Within LDA, the (010) surface of Al3As2Sb (Pmn21) (12.4 Å film) is found to have a calculated band gap of 0.8 eV.
AuCuPtTi(100) (I-4m2) (9.7 Å film) was studied in HSE06, where its calculated band gap equals 0.0 eV.
As2NaPb2Rb (P3m1) was studied in r2SCAN, where its calculated band gap equals 0.4 eV.
Within HSE06, Ni3Sr2(11-20) (P-3m1) (8.1 Å film) is found to have a calculated band gap of 0.0 eV.
Within HSE12, a (10-10) film of Ti2NiAl3 (about 9 Å thick (on the ordered crystal's own axes), with Si for the outermost Al) is found to have a calculated band gap of 0.0 eV.
Within PBEsol, Nb4RhPt3 (P4/mmm) is found to have a calculated band gap of 0.0 eV.
Mg3Rh2Y3Zn (P-62m) was studied in HSE06, where its calculated band gap equals 0.0 eV.
SbTeY2(110) (P4/mmm) (9.2 Å film) was studied in HISS+SOC, where its calculated band gap equals 0.0 eV.
Al4MgSr(10-10) (P6/mmm) (16.1 Å film) was studied in LDA, where its calculated band gap equals 0.0 eV.
Within r²SCAN+rVV10, AgRh3Ni3Pt2 (Cm) is found to have a calculated band gap of 0.0 eV.
CsBiSTe (R3m) was studied in HSE06, where its calculated band gap equals 1.9 eV.
As8InPbSi2Zn4 (Amm2) was studied in TASK, where its calculated band gap equals 0.0 eV.